vdW-DF3-opt2 run on MgHf4S8 in C2/m, neutral point defect V_Hf (site 2 of 2), relative to the pure elements, supercell of 26 atoms (remark: doubtful: it includes the strain energy of another functional's geometry) finished: E_f = 3.43 eV
PBEsol run on ScRh2NiB in P4/mmm, neutral point defect V_B, relative to the pure elements, supercell of 30 atoms finished: E_f = 1.18 eV
BEEF-vdW run on NbW6Mo5 in Immm, neutral point defect H_i, relative to the pure elements, supercell of 24 atoms (remark: doubtful: it includes the strain energy of another functional's geometry) finished: E_f = 0.81 eV
PET-OMat-S (machine-learned potential) run on Ta3Cr in P4/mmm, neutral point defect B_i, supercell of 32 atoms, under chromium-rich conditions finished: E_f = -0.11 eV
HSE06 run on MnZnTi2O6 in R3, neutral point defect V_O (site 2 of 2), relative to the pure elements, supercell of 40 atoms (remark: doubtful: it includes the strain energy of another functional's geometry) finished: E_f = 5.63 eV
PET-MAD-S 1.6 (machine-learned potential) run on cubic perovskite potassium copper fluoride, neutral point defect V_F, relative to the pure elements, supercell of 40 atoms finished: E_f = 3.17 eV
PET-MAD-S 1.6 (machine-learned potential) run on Mg4GaSn3 in P4/mmm, neutral point defect Ga_Sn (site 1 of 2), relative to the pure elements, supercell of 32 atoms finished: E_f = 0.01 eV
r2SCAN run on Ba5Ag3 in Fmmm, neutral point defect He_i, supercell of 32 atoms, under barium-rich conditions finished: E_f = 0.69 eV
HSE06 run on Y4SbAsSe2 in P2/m, neutral point defect As_Se (site 1 of 2), relative to the pure elements, supercell of 32 atoms (remark: doubtful: it includes the strain energy of another functional's geometry) finished: E_f = 0.34 eV
r2SCAN run on Hf4Zr2C3N3 in Pmm2, neutral point defect V_Hf (site 4 of 4), relative to the pure elements, supercell of 24 atoms finished: E_f = 4.77 eV
LDA run on CdZn3S3Se in Amm2, neutral point defect V_S (next to 1 Cd and 3 Zn), relative to the pure elements, supercell of 32 atoms (remark: doubtful: it includes the strain energy of another functional's geometry) finished: E_f = 3.28 eV
optB88-vdW run on Sc4InAlN6 in Pm, neutral point defect V_N (next to 2 Al, 1 In and 3 Sc), relative to the pure elements, supercell of 24 atoms (remark: doubtful: it includes the strain energy of another functional's geometry) finished: E_f = 3.68 eV
optB88-vdW run on Mg4Sc5Au in P4/mmm, neutral Au vacancy, 40-atom cell, from the pure elements (remark: doubtful: it includes the strain energy of another functional's geometry) finished: E_f = 2.72 eV
HSE06 run on Pd8Si2S in P-1, neutral Pd vacancy (13-fold site), 33-atom cell, from the pure elements (remark: doubtful: it includes the strain energy of another functional's geometry) finished: E_f = 1.26 eV
HSE06 run on Sr2OPo in P4/nmm, neutral point defect V_O, relative to the pure elements, supercell of 32 atoms (remark: doubtful: it includes the strain energy of another functional's geometry) finished: E_f = 6.20 eV
rev-vdW-DF2 run on Mg3Pb4Se7 in C2/m, neutral point defect V_Mg (site 1 of 2), relative to the pure elements, supercell of 42 atoms (remark: doubtful: it includes the strain energy of another functional's geometry) finished: E_f = 2.98 eV
PBEsol run on CaMnOS in Cmc21, neutral point defect V_S, relative to the pure elements, supercell of 32 atoms (remark: not the ground state) finished: E_f = 4.02 eV
r²SCAN+D3(BJ) run on K2Pb2Ge2O7 in P-3, neutral O vacancy (4-fold site), 26-atom cell, from the pure elements (remark: doubtful: it includes the strain energy of another functional's geometry) finished: E_f = 3.63 eV
r²SCAN-L run on VMo2CrO6 in R3, neutral point defect Vac_V, relative to the pure elements, supercell of 40 atoms (remark: doubtful: it includes the strain energy of another functional's geometry) finished: E_f = 2.07 eV
LDA run on ScTaRuIr in F-43m, neutral point defect V_Ta, relative to the pure elements, supercell of 32 atoms (remark: doubtful: it includes the strain energy of another functional's geometry) finished: E_f = 1.44 eV
PBEsol run on SrRh6GeAs3 in P-6m2, neutral point defect V_Rh (12-fold site), relative to the pure elements, supercell of 33 atoms finished: E_f = 1.18 eV
MACE-MPA-0 (machine-learned potential) run on In4Ga3As7 in P1, neutral In vacancy (site 4 of 4), 28-atom cell, from the pure elements finished: E_f = 1.87 eV
PBEsol run on LaTi2Zn9 in C2/m, neutral Zn vacancy (6-fold site), 36-atom cell, from the pure elements finished: E_f = 1.37 eV
r2SCAN run on Ni4Ga3Ge in R3, neutral Ge-on-Ni antisite (next to 6 Ga, 1 Ge and 6 Ni), 32-atom cell, from the pure elements finished: E_f = 3.06 eV